Simulation summary

[r²SCAN+rVV10] CuSn2Sb3 [Cc]: magnetic moment per atom = 0.0 Bohr magnetons per atom
[r²SCAN] ordered Mg0.5Cd0.5SiP2 [I-4]: magnetic moment per atom = 0.0 Bohr magnetons per atom